Relaxed structures from a DFT study of a free-standing 1.81 nm thick (112) film of NbAs (I41md); 16 atomic layers, unlike faces with the top one Nb-terminated

They can include metastable forms, forms that only their symmetry keeps from distorting, and reference structures, such as a clean host or a free molecule. Many lattices were held, and may come from another functional.

A film (16 As and 16 Nb atoms), relaxed in PBEsol:
32
Lattice="4.9062 0 0 0 6.3826 0 0 0 31.2" pbc="T T F"
As 4.849 0.706 7.49
As 1.284 3.898 7.49
Nb 3.714 2.986 8.047
Nb 2.418 6.177 8.047
As 2.468 1.632 9.827
As 3.664 4.824 9.827
Nb 0.009 0.726 10.143
Nb 1.218 3.918 10.143
As 4.896 2.565 12.042
As 1.237 5.756 12.042
Nb 2.449 1.669 12.437
Nb 3.684 4.861 12.437
As 3.687 0.313 14.297
As 2.445 3.504 14.297
Nb 4.9 2.613 14.657
Nb 1.232 5.804 14.657
As 1.234 1.26 16.521
As 4.898 4.451 16.521
Nb 3.685 0.369 16.915
Nb 2.448 3.561 16.915
As 3.68 2.207 18.805
As 2.453 5.398 18.805
Nb 1.229 1.309 19.116
Nb 4.904 4.5 19.116
As 1.262 3.148 20.945
As 4.871 6.339 20.945
Nb 3.702 2.263 21.467
Nb 2.43 5.455 21.467
Nb 0.043 0.026 23.413
Nb 1.184 3.217 23.413
As 2.462 0.929 23.479
As 3.671 4.12 23.479

A film (16 As and 16 Nb atoms), relaxed in r2SCAN:
32
Lattice="4.9062 0 0 0 6.3826 0 0 0 31.2" pbc="T T F"
As 4.826 0.71 7.387
As 1.307 3.902 7.387
Nb 3.719 2.99 7.967
Nb 2.414 6.181 7.967
As 2.471 1.638 9.763
As 3.662 4.829 9.763
Nb 0.011 0.728 10.075
Nb 1.216 3.919 10.075
As 4.904 2.57 12.004
As 1.229 5.761 12.004
Nb 2.455 1.671 12.396
Nb 3.677 4.863 12.396
As 3.681 0.316 14.285
As 2.452 3.508 14.285
Nb 0.001 2.613 14.644
Nb 1.225 5.804 14.644
As 1.228 1.262 16.536
As 4.904 4.453 16.536
Nb 3.678 0.367 16.926
Nb 2.455 3.558 16.926
As 3.675 2.207 18.841
As 2.458 5.398 18.841
Nb 1.224 1.305 19.156
Nb 0.003 4.497 19.156
As 1.252 3.144 21.011
As 4.88 6.336 21.011
Nb 3.692 2.253 21.531
Nb 2.44 5.444 21.531
Nb 0.029 0.029 23.489
Nb 1.198 3.221 23.489
As 2.448 0.918 23.587
As 3.685 4.109 23.587

A film (16 As and 16 Nb atoms, net moment 2.2 μB), relaxed in r2SCAN:
32
Lattice="4.9062 0 0 0 6.3826 0 0 0 31.2" pbc="T T F"
As 4.822 0.712 7.388
As 1.311 3.904 7.388
Nb 3.722 2.994 7.968
Nb 2.411 6.186 7.968
As 2.472 1.643 9.764
As 3.661 4.834 9.764
Nb 0.011 0.733 10.076
Nb 1.215 3.924 10.076
As 4.904 2.574 12.004
As 1.229 5.765 12.004
Nb 2.456 1.675 12.397
Nb 3.677 4.866 12.397
As 3.681 0.318 14.284
As 2.452 3.509 14.284
Nb 0 2.615 14.645
Nb 1.226 5.806 14.645
As 1.229 1.262 16.537
As 4.904 4.453 16.537
Nb 3.679 0.369 16.925
Nb 2.454 3.56 16.925
As 3.674 2.208 18.837
As 2.459 5.4 18.837
Nb 1.225 1.308 19.159
Nb 0.002 4.499 19.159
As 1.245 3.151 21.014
As 4.888 6.342 21.014
Nb 3.679 2.259 21.524
Nb 2.454 5.45 21.524
Nb 0.036 0 23.499
Nb 1.19 3.191 23.499
As 2.473 0.902 23.579
As 3.66 4.093 23.579
